DFT results

| Crystal | Symmetry | System | Theory | Remark | Result |
|---|---|---|---|---|---|
| YAg5Al2 | I4/mmm | - | PET-OMat-S (machine-learned potential) | - | frequency of the lowest Γ-point optical mode (negative values denote imaginary frequencies) 14.44 cm⁻¹ |
| Cu6SnMoS8 | F-43m | - | r2SCAN meta-GGA | - | formation energy from the elements -0.52 eV atom⁻¹ |
| MnIrNiAl | Pmmm | - | WC | - | D(E) averaged from about 0.2 eV below to about 0.2 eV above EF 0.430 states/eV per atom; average vF 4.155 10⁵ m/s; near-EF spin polarization 10.25 %; largest on-site spin moment 3.305 μB |
| C8H7BrO2Ru | P-1 | - | rVV10 | without LO-TO splitting | maximum zone-center phonon frequency (no LO-TO splitting) 3184 cm⁻¹ |
| C2H5N3O3 | Cc | - | r2SCAN+D3(BJ) | - | me* 2.24 mₑ |
| CsPbBr3 | Cmcm | +2% strain applied along the [100] axis | r2SCAN meta-GGA | - | calculated Eg (direct) 3.171 eV |
| Sc4RuCo3 | P4/mmm | - | rMS-RPBEl | doubtful: the k-mesh, or the interpolation on it, may be too coarse | D(E) averaged from about 0.2 eV below to about 0.2 eV above EF 0.334 states/eV per atom |
| Co3Ni2Cu2 | R3m | at a pressure of 9 GPa | r2SCAN meta-GGA | - | cell volume per atom 10.4 Å³/atom |